Task: estimate the Boltzmann equation in PET-OMat, on a structure that the potential relaxed and DFT didn't result for Ca2CoTeO6 (P21/c) (temperature: 300).
Answer: MLIP-predicted mean relative line width of the phonon modes at 300 K from the Peierls-Boltzmann equation 2.59 %, relative coherence contribution to the lattice thermal conductivity at 300 K (BTE, machine-learned potential) 13.21 %, 4-phonon scattering normalised by total scattering for heat-transporting modes at 300 K (phonon Boltzmann equation, MLFF) 8.2 % and phonon mean free path at which the normalized cumulative κL reaches 0.5 (BTE with an MLFF, T = 300 K) 14.5 nm

Q: What does Boltzmann equation in PET-MAD, on a structure that the potential relaxed and DFT didn't give for Zn4B6O13 (I-43m) (temperature: 300)?
A: The MLIP-predicted mean relative line width of the phonon modes at 300 K from the Peierls-Boltzmann equation is 0.83 % and the 4-phonon scattering normalised by total scattering for heat-transporting modes at 300 K (phonon Boltzmann equation, MLFF) is 3.9 %.

Task: estimate the Boltzmann equation in PET-OMat, on a structure that the potential relaxed and DFT didn't result for GdBiTe3 (R3m) (temperature: 300).
Answer: MLIP-predicted mean relative line width of the phonon modes at 300 K from the Peierls-Boltzmann equation 1.97 %, relative coherence contribution to the lattice thermal conductivity at 300 K (BTE, machine-learned potential) 2.89 %, 4-phonon scattering normalised by total scattering for heat-transporting modes at 300 K (phonon Boltzmann equation, MLFF) 9.7 % and phonon mean free path at which the normalized cumulative κL reaches 0.5 (BTE with an MLFF, T = 300 K) 32.5 nm

Task: estimate the Boltzmann equation in PET-MAD, on a structure that the potential relaxed and DFT didn't result for HgIn2GeAs4 (I-42m) (temperature: 300, grain: 20).
Answer: MLIP-predicted mean relative line width of the phonon modes at 300 K from the Peierls-Boltzmann equation 1.30 %, relative coherence contribution to the lattice thermal conductivity at 300 K (BTE, machine-learned potential) 1.64 %, 4-phonon scattering normalised by total scattering for heat-transporting modes at 300 K (phonon Boltzmann equation, MLFF) 16.4 % and phonon mean free path at which the normalized cumulative κL reaches 0.5 (BTE with an MLFF, T = 300 K) 163.9 nm

Task: estimate the Boltzmann equation in PET-OMat, on a structure that the potential relaxed and DFT didn't result for CuMnVO4 (Cmcm) (temperature: 300).
Answer: MLIP-predicted mean relative line width of the phonon modes at 300 K from the Peierls-Boltzmann equation 26.20 %

Q: What does Boltzmann equation in PET-OMat, on a structure that the potential relaxed and DFT didn't give for BaCuInF7 (P21/c) (temperature: 300)?
A: The MLIP-predicted mean relative line width of the phonon modes at 300 K from the Peierls-Boltzmann equation is 10.28 %.

Q: What does Boltzmann equation in PET-MAD, on a structure that the potential relaxed and DFT didn't give for In5SnSb3Te (P1) (temperature: 300, grain: 20)?
A: The MLIP-predicted mean relative line width of the phonon modes at 300 K from the Peierls-Boltzmann equation is 1.19 %, the relative coherence contribution to the lattice thermal conductivity at 300 K (BTE, machine-learned potential) is 1.53 %, the 4-phonon scattering normalised by total scattering for heat-transporting modes at 300 K (phonon Boltzmann equation, MLFF) is 12.2 % and the phonon mean free path at which the normalized cumulative κL reaches 0.5 (BTE with an MLFF, T = 300 K) is 166.4 nm.

Q: What does Boltzmann equation in PET-MAD, on a structure that the potential relaxed and DFT didn't give for Ag2GeS3 (Cmc21) (temperature: 300)?
A: The MLIP-predicted mean relative line width of the phonon modes at 300 K from the Peierls-Boltzmann equation is 14.74 %.